Simulation summary

formula  space group  method  bulk modulus [GPa]
NaLiTe  P4/nmm  MACE-MPA-0 (machine-learned potential)  25
Zn5S2Se2Te  No. 44  Stillinger-Weber (force field)  87